Calculated properties

PET-OMat-S (machine-learned potential) gives ordered Ge0.625Si0.375 (space group P3m1, No. 156) a heat of formation of 0.02 eV atom⁻¹. PBE+D3(BJ) predicts that VGaHg4O8 (space group F222, No. 22) (+5.4% [001]/[010] shear strain) (remark: doubtful: the differences between the cells may be largely numerical noise or rounding) has an effective mass of electrons of 0.43 m₀. PBEsol gives AlAu (space group R-3m, No. 166) a density of states N(E) averaged over approximately E_F ± 0.2 eV of 0.347 states/eV per atom, an average v_F of 10.46 10⁵ m/s, an arithmetic mean of the Voigt and Reuss shear moduli of 21.47 GPa, a Young's modulus (Voigt–Reuss–Hill average) of 60.70 GPa, an elastic constant C11 of 113.4 GPa and an elastic constant C12 of 100.6 GPa. vdW-DF-cx predicts that RuCrO3 (space group R3c, No. 161) (remark: not the ground state) has a heat of formation of -1.53 eV atom⁻¹. PBEsol gives ZnCd2MgO4 (space group R3m, No. 160) a cell volume per atom of 13.9 Å³ per atom. WC predicts that an atomically thin sheet of MoTiSe3Te (remark: doubtful) has a work function of 5.53 eV. r2SCAN gives ordered Hg0.5Zn0.5Se (space group P3m1, No. 156) a lowest q = 0 optical phonon frequency ν_opt (minus sign if imaginary) of 30.03 1/cm. PET-OMat-S (machine-learned potential) gives RuCo2Si (space group Fm-3m, No. 225) a heat of formation of -0.04 eV atom⁻¹.